{"formula": "Cd2 Cl1 P3", "sg": "C2/c", "xc": "r2SCAN", "energy above hull [meV/atom]": 2, "cohesive energy [eV/atom]": 2.76, "density [g/cm³]": 4.32}
{"formula": "Bi2 Cl8 Hg3 S2", "sg": "C2/m", "measured": "Bi2 Cl8 Hg3 S2 (monoclinic): density 5.744 g/cm³ (calculated from X-ray cell)", "xc": "r²SCAN+rVV10", "energy above hull [meV/atom]": 0.0, "cohesive energy [eV/atom]": 2.53, "density [g/cm³]": 5.71, "formation energy with spin-orbit coupling [eV/atom]": -0.877}
{"formula": "YSc5N6", "sg": "C2/m", "xc": "r2SCAN", "energy above hull [meV/atom]": 39, "cohesive energy [eV/atom]": 6.52, "density [g/cm³]": 4.61}
{"formula": "Cd1 Cs1 La1 Te3", "sg": "Cmcm", "measured": "density 5.404 g/cm³ (orthorhombic, calculated from X-ray cell)", "xc": "r²SCAN+rVV10", "energy above hull [meV/atom]": 0.0, "cohesive energy [eV/atom]": 3.68, "density [g/cm³]": 5.40, "formation energy with spin-orbit coupling [eV/atom]": -1.365}
{"formula": "ZnIrF6", "sg": "R-3", "xc": "r2SCAN", "energy above hull [meV/atom]": 0.0, "cohesive energy [eV/atom]": 3.75, "density [g/cm³]": 6.21, "formation energy with spin-orbit coupling [eV/atom]": -2.044, "cohesive energy with spin-orbit coupling [eV/atom]": 3.69}
{"formula": "tetragonal double perovskite Ba2HoTaO6", "xc": "r2SCAN", "remark": "4f levels left out", "energy above hull [meV/atom]": 0.0, "density [g/cm³]": 7.94, "formation energy with spin-orbit coupling [eV/atom]": -3.486}
{"formula": "NaMnF4", "sg": "P21/c", "xc": "r²SCAN+U", "energy above hull [meV/atom]": 0.0, "density [g/cm³]": 3.32}
{"formula": "Sn2O(CN2)", "sg": "Pccn", "xc": "r2SCAN", "energy above hull [meV/atom]": 78, "cohesive energy [eV/atom]": 4.82, "density [g/cm³]": 4.75, "formation energy with spin-orbit coupling [eV/atom]": -0.386}